Calculated properties

rhombohedral LaAlO3, hydrogen-strontium pair (H(i)–Sr(La)), charge 0, atom: Sr with 1 H at 2.27 Å, 12 O at 2.53 to 2.97 Å and 1 Al at 3.13 Å, part of the defect
functional: r²SCAN ΔSCF
remark: such values missed their lab check, which had only other elements
Sr 3d BE shift referenced to the strontium-on-lanthanum defect with charge -1: 0.12 eV
initial-state Sr 3d binding-energy shift with respect to the Sr_La defect with charge -1: 0.15 eV
core-hole screening contribution to the Sr 3d binding-energy shift with respect to substitutional Sr_La with charge -1: -0.03 eV